Calculated properties

Within r2SCAN-D4//PBE0-D3(BJ), the gas-phase reaction InCl2(OPh) → InCl2 + OPh (remark: not checked against measurements) is found to have a bond strength as the dissociation enthalpy at T = 298 K of 198.3 kJ/mol.
O interstitial in 3:1:1 (In:Ga:Zn) amorphous In-Ga-Zn oxide (at a site where it rests at charge 0 as a peroxide ion, with O bonded to In at 2.23 Å, In at 2.26 Å, and O bonded to In at 2.08 Å, Ga at 2.14 Å, Fermi level at the conduction band minimum, against ½O2) was studied in DFT-r2SCAN (remark: a learned potential made the glass; not checked against measurements, and a related check on crystals missed; a single hole may be bound too weakly; one site in one model), where its formation energy in charge state -1 equals 0.60 eV.
the reaction Al(C2H5)2(Cp)* → Al(C2H5)2* + (Cp)* on Al/Ir-terminated IrAl(110) was studied in harmonic transition-state theory on r2SCAN+rVV10//rev-vdW-DF2 (remark: the same calculation in rev-vdW-DF2 missed its lab check on barriers), where its log10 of the forward rate constant in s⁻¹ at 200 °C equals 4.1, its log10 of the forward rate constant in s⁻¹ at 300 °C equals 6.0, its log10 of the forward rate constant in s⁻¹ at 400 °C equals 7.4, its log₁₀(k_−1/s⁻¹), reverse step, per site with θ = 1 for each reacting adsorbate, T = 300 °C equals 7.7 and its common logarithm of the reaction probability per molecule striking the surface from the gas at 300 °C equals 0.0.
the gas-phase dissociative ionization e⁻ + ZrMeCl2 → ZrMeCl + Cl⁺ + 2 e⁻ was studied in r2SCAN-D4//ωB97X-D3(BJ) (remark: not checked against measurements; a ground state's spin is unsure), where its thermodynamic threshold (T = 0 K) equals 18.40 eV.
Within r2SCAN+rVV10, the band of the skeletal bend at C bonded to Mo and O (mixed with the skeletal bend at Mo bonded to five C and N; the lower in wavenumber of 2 such; one mode per cell) at the reacting site after the step Mo(CO)6 → Mo(CO)5* + CO on β-Si₃N₄(0001) covered with NH₂ (6.0 nm⁻²) and NH (6.0 nm⁻²) (lateral cell size 1.5 nm²) (remark: such values missed their lab check in r2SCAN+rVV10; the product may have lower forms) is found to have a harmonic wavenumber of 489 1/cm and a harmonic wavenumber with deuterium substituted for hydrogen of 489 1/cm.
An O atom (bonded to 2 In, 1 Ga and 1 Zn at 1.81 to 2.37 Å) in a-InGaZnO₄ model prepared by cooling at 270 K/ps (melt-quench model no. 5, without defects) was studied in HSE06 on r2SCAN geometries (remark: such values missed their lab check; a learned potential made the glass), where its NQCC C_Q for ¹⁷O equals -4.94 MHz.
A surface Ru atom (bonded to H and 9 Ru, and to C of the adsorbate; level with the adsorbate-free surface's top heavy atom) beside reacted tricarbonyl(2,3-dimethylbutadiene)ruthenium (split into C8H10O2Ru (on Ru) and CO (on Ru)) on clean Ru(0001) (coverage 0.99 × 10¹⁴ cm⁻²) was studied in RPBE ΔSCF on r2SCAN+rVV10 geometries (remark: its lab check passed, but had no case like this; other products may be lower), where its Ru 3d5/2 binding energy (referenced to the Fermi level, calibrated to one measured line) equals 279.78 eV and its Ru 3d5/2 core-level shift with respect to the substrate line equals -0.22 eV.
the gas-phase dissociation AlH2(SMe)⁻ → AlH2 + SMe⁻ was studied in ωB97M-V//ωB97X-D3(BJ) (remark: not checked against measurements), where its ΔE_diss(0 K) equals 2.42 eV.
Within rev-vdW-DF2 with HSE06 band edges, substitutional S on the Se site (S_Se) in As₂Se₃ (C2/m, No. 12) (4i lattice site bonded to 3 As, mean bond length 2.64 Å, formation energies referenced to the elements in their standard phases) (remark: not checked against measurements) is found to have a formation energy ΔEf with the Fermi level at the center of the bandgap of -0.06 eV and a ground-state defect charge for EF − EV = Eg/2 of 0.00 e.
4H-SiC(0001), with one H on each top Si atom, after adsorbing 6.1 H per nm² (lateral cell area of 0.98 nm²) was studied in r2SCAN+rVV10 (remark: a rebuilt layer, which a real surface needn't reach; from a provisional projection; on the hexagonally stacked one of this polytype's two terraces), where its pre-modification mean ICOHP of the back bonds to Si that survive, at surface C that becomes bonded to 1 added H equals -7.08 eV and its final-state average ICOHP of the unbroken back bonds to Si of surface C atoms having 1 added H neighbors equals -7.29 eV.
Within HSE06 on r2SCAN+rVV10 geometries, tetragonal (P42/nmc) ZrO₂:Ni with Ni at a cation-site fraction of 9.38% and compensating V_O at an O-site fraction of 4.69% (0 GPa, Zr₂₉Ni₃O₆₁ quasirandom supercell, single configuration) (remark: not checked against measurements) is found to have a top of the occupied states relative to that of the polar Pca2_1 phase, anion-aligned of 0.03 eV and a conduction band minimum relative to that of the polar Pca21 phase (aligned at the anions) of -0.16 eV.
the gas-phase dissociative electron attachment e⁻ + W(vinyl)F5 → WF5⁻ + C2H3 was studied in r2SCAN-D4//ωB97X-D3(BJ) (remark: not checked against measurements), where its thermodynamic threshold (T = 0 K) equals 0.43 eV.
An O atom (bonded to 4 Ga; 3.37 Å from the defect) at interstitial H (charge +1; as a hydroxyl; nearest metals Ga at 2.4 Å, Ga at 2.5 Å, Ga at 3.0 Å, Ga at 3.3 Å and Ga at 3.4 Å) in amorphous Ga2O3 was studied in DFT-r2SCAN (remark: such values missed their lab check; a learned potential made the glass), where its NQCC C_Q for ¹⁷O equals 2.49 MHz and its quadrupolar asymmetry parameter ηQ equals 0.68.
Within r2SCAN+rVV10 with spin–orbit coupling, free-standing 2H-MoS₂ monolayer with Cl replacing one S atom and a neighbouring S atom missing from the same plane (remark: such values missed their lab check) is found to have a trap level Et − Ev (+1/0) of 0.58 eV, a trap depth Ec − Et (+1/0) of 1.15 eV, a (+1/0) transition level referenced to vacuum of -5.54 eV, a trap level Et − Ev (0/-1) of 1.67 eV, a trap depth Ec − Et (0/-1) of 0.06 eV and a (0/-1) transition level referenced to vacuum of -4.45 eV.
Within HISS, a Si self-interstitial (Siᵢ) in zincblende SiGe (F4̄3m, No. 216) (chemically ordered alloy, total spin moment of 0 μ_B in the +2 charge state and 1 μ_B in the +1 charge state) (remark: it has rearranged away from the named sites; one charge is never the lowest (negative U); this method missed its lab check) is found to have a trap level Et − Ev (+2/+1) of 0.91 eV and a trap depth Ec − Et (+2/+1) of 0.44 eV.
Off-center O on Al's site in Al3Zr (I4/mmm) (the 4c Al site, D023 structure) was studied in DFT-PBEsol (remark: not checked against measurements), where its defect formation energy relative to the lowest-energy O site at the Al-rich limit where a native defect becomes spontaneous equals 2.67 eV, its defect formation energy relative to the lowest-energy O site at the Zr-rich limit where a native defect becomes spontaneous equals 1.18 eV and its formation energy relative to the most stable O site, at the midpoint of the chemical potential range equals 1.61 eV.
Within CCSD(T)//ωB97X-D3(BJ), the process RuF(g) + e⁻ → Ru(g) + F⁺(g) + 2e⁻ (remark: not checked against measurements; includes a large, rough spin-orbit shift; an atom's spin-orbit lowering may be too small) is found to have a thermodynamic threshold (T = 0 K) of 21.59 eV.
Within DFT-r2SCAN, polar orthorhombic (Pca21) HfO₂ with Co on 6.25% of the cation sites and compensating vacancies on 3.12% of the O sites (fully relaxed, one Hf₃₀Co₂O₆₂ special quasirandom structure (SQS), single-domain, x_1 along the long axis and x_3 along P, with P referenced to fluorite) (remark: not checked against measurements) is found to have an e33 piezoelectric coefficient of -1.07 C m⁻², an e31 piezoelectric coefficient of -1.69 C m⁻², an e32 piezoelectric coefficient of -1.46 C m⁻², an e15 piezoelectric coefficient of -0.28 C m⁻² and an e24 piezoelectric coefficient of 0.50 C m⁻².
HfO₂:(Y,Nb) in the polar Pca2₁ phase, on 12.5% and 12.5% of cation sites respectively (0 GPa, Hf₂₄Y₄Nb₄O₆₄ quasirandom supercell, single configuration) was studied in DFT-r2SCAN (remark: not checked against measurements), where its calculated VBM–CBM gap (counting any defect levels) equals 3.47 eV.
the intermediate in the aqueous cleavage of the Si-O bond of Si(OSiH3)2(CH3)-OSiH3 (a cluster model of a low-k organosilicate) by NH2O⁻ (3 further explicit waters, etchant at 1 mol/L, associative path; at this point: adduct) was studied in ωB97M-V/SMD//B3LYP-D4, where its Wiberg bond index of the Si–O bond to the leaving group equals 0.66, its intrinsic atomic orbital partial charge on the central silicon atom equals 1.74 e and its q_IAO(leaving O) equals -1.01 e.
a 3-layer stack of H-MoTe2 in AbA BcB AbA stacking (site order bottom to top, uppercase = anion, E_ext = D/ε0 along +z (up), fixed ions) was studied in r2SCAN+rVV10 (remark: not checked against measurements), where its perpendicular electronic 2D polarizability α2D/ε_0 (slope of potential step vs. external field) equals 18.89 Å.
One impact of a neutral 25 eV He atom on bare W(100) (incident along the normal, on a line that passes 0.46 Å from W at the top and 1.80 Å from W 1.5 Å below the top, slab at 0 K, depths below the host's highest atom, negative above it) was studied in r2SCAN molecular dynamics (remark: one trajectory, not a mean), where its instantaneous slab kinetic energy (t = 13 fs) equals 1.39 eV, its instantaneous slab kinetic energy (t = 16.9 fs) equals 1.37 eV, its instantaneous slab kinetic energy (t = 20.8 fs) equals 1.31 eV, its instantaneous slab kinetic energy (t = 22.7 fs) equals 1.26 eV, its instantaneous slab kinetic energy (t = 26.6 fs) equals 1.16 eV and its instantaneous slab kinetic energy (t = 72.3 fs) equals 0.52 eV.
Within ωB97X-D3(BJ), the silyl-transfer reaction Pt(CH₃)₂(CO)₂ + SiH₄ → Pt(SiH₃)(CH₃)(CO)₂ + CH₄ in the gas phase is found to have a length of the new platinum–silicon bond in the first reaction product of 2.36 Å, a first-product Mayer bond order for the newly created Pt–Si bond of 0.83, a Hirshfeld charge of Pt in the first product of 0.19 e, a r(H–C) for the bond formed in the second product of 1.10 Å and a Mayer bond order of the second product's new hydrogen–carbon bond of 1.00.
Mg on In's site in bixbyite In2O3 (Ia-3) (C2-symmetric In site, charge +1) was studied in DFT-HSE06, where its magnesium–oxygen distance for the 2 closest oxygen neighbors equals 2.05 Å, its Mg–O stretching force constant for the 2 nearest O neighbors equals 3.0 eV/Å², its 3rd to 4th shortest Mg–O interatomic distance equals 2.09 Å, its Mg–O bond-stretching force constant k (3rd–4th closest O atoms) equals 2.7 eV/Å², its 5th to 6th shortest Mg–O interatomic distance equals 2.13 Å and its Mg–O stretching force constant for the 5th to 6th nearest O atoms equals 1.0 eV/Å².
Within RPBE ΔSCF on r2SCAN+rVV10 geometries, a Si atom (bonded to 4 H, and to 2 Cu of the surface) of intact adsorbed SiH4 on clean Cu(111) (coverage 1.14 × 10¹⁴ cm⁻²) (remark: not checked against measurements) is found to have a silicon 2p3/2 core-electron binding energy shift (ΔCEBE) from Si bonded to 4 H in gaseous SiH₄, after addition of the work function of the surface without adsorbate of -2.36 eV.
Within RPBE on rescaled rev-vdW-DF2 geometries, one C-for-Si substitution 0.4 Å deep in TaSi₂(101̄2) with Si termination (C does not stay on-site when relaxed) (remark: the same calculation in rev-vdW-DF2 missed its lab check on pure metals) is found to have a substitution energy of C for Si (C referenced to gas-phase CH₄ minus 2 H₂, Si to solid Si) of 3.42 eV and a segregation energy ΔE_seg referenced to a like site 4.2 Å beneath the surface (negative values favour this site) of -1.15 eV.
Within HSE06 on r2SCAN geometries, a Zn atom (bonded to 4 O; 2.87 Å from the defect) at an O vacancy (charge +2; the missing O was bonded to 3 In and 1 Zn; nearest metals In at 2.2 Å, In at 2.2 Å, In at 2.4 Å, Zn at 2.9 Å and In at 3.6 Å) in a-InGaZnO (In:Ga:Zn = 2:1:1) (remark: such values missed their lab check; a learned potential made the glass; includes a lasting rearrangement of the glass) is found to have a ⁶⁷Zn quadrupolar coupling constant C_Q of -33.9 MHz.
Within scalar-relativistic r2SCAN, a pair of neutral Rb and Bi atoms in vacuum (zero of energy at infinitely separated atoms, lowest electronic state obtained) (remark: not checked against measurements) is found to have a two-body interaction energy at 0.35 Å separation of 10440.7 eV, a two-body interaction energy at 0.4 Å separation of 7211.4 eV, a two-body interaction energy at 0.45 Å separation of 5071.4 eV, a two-body interaction energy at 0.5 Å separation of 3628.0 eV, a two-body interaction energy at 0.6 Å separation of 1996.8 eV and a two-body interaction energy at 0.7 Å separation of 1182.2 eV.
the reaction cyclo[C(CH2CH3)(SiH)CHCHCHCH]* → (EtCp)* + SiH* on Ni-terminated δ-Ni2Si(100) (axes b < a < c) was studied in optB88-vdW//rev-vdW-DF2 (remark: the same calculation in rev-vdW-DF2 missed its lab check), where its intrinsic activation energy of the surface step, from the adsorbed reactant equals 0.64 eV.
Within ωB97M-V/SMD//B3LYP-D4, SiO₂ etching by aqueous OH⁻ plus N(CH₃)₄⁺ (cluster SiF₃-OSiH₃, Si-O bond broken) (reactants plus 3 explicit H2O, preformed etchant complex conc. 1 M, associative mechanism) (remark: this method missed its lab check) is found to have an activation free energy at 25 °C (largest rise from the reactants or any earlier minimum) of 71.8 kJ/mol and a log10 k (Eyring, per bond, k in s⁻¹, 25 °C, 1 M preassociated etchant) of 0.2.
Within transition-state theory on r2SCAN+rVV10, the reaction O-H* + RuO4 → O-RuO3(OH)* on dried amorphous SiO2, with strained, exposed Si and 1.4 free OH per nm² (1.45 nm² cell, gas at 10 Pa) (remark: this method missed its lab check on sticking probabilities; one patch of a glass that a learned potential made; the product can fall back, so it assumes a further step that takes 1 s; the slab has a lower form; with estimated vibrations) is found to have a log10 of the site-normalized net reaction rate in s⁻¹ at 150 °C, with competing channels neglected of -18.6, a log10 of the site-normalized net reaction rate in s⁻¹ at 250 °C, with competing channels neglected of -17.5, a log10 of the site-normalized net reaction rate in s⁻¹ at 350 °C, with competing channels neglected of -16.8 and a log10 of the site-normalized net reaction rate in s⁻¹ at 450 °C, with competing channels neglected of -16.2.
A substitutional Co atom (Co_Pt) in face-centered cubic Pt was studied in RPBE (remark: the same calculation in PBEsol missed its lab check), where its V_rel equals -3.3 Å^3, its formation energy sensitivity to equibiaxial tensile strain in the (111) plane, ∂E_form/∂ε equals 35 meV/% and its dE_f/dε (uniaxial stress ∥ [100], tensile ε > 0) equals 8 meV/%.